DFT results

1. PH3 on the bare surface of amorphous Al2O3, coverage 0.90 per nm², intact: r2SCAN+rVV10 (remark: one small patch, and a learned potential made the glass) shortest bond from adsorbate P to surface Al 2.58 Å, largest change in P-H bond length on adsorption -0.014 Å